| Compound | Space group | Theory | Unscreened plasma energy of free electrons [eV] | Least unscreened plasma energy over polarisations [eV] | Lowest plasmon [eV] | Plasmonic quality −ε1/ε2 at 633 nm | Sunlight absorbed by an opaque piece [%] | Daylight through a 10 nm film [%] |
|---|---|---|---|---|---|---|---|---|
| La2Pd3PtSn4 | P-4m2 | DFT-r2SCAN | 4.66 | 3.84 | 12.33 | 0.44 | 42 | 40 |
| Y4RuIr2 | R-3m, no. 166 | DFT-r2SCAN | 3.44 | 3.13 | 12.00 | 0.26 | 44 | 34 |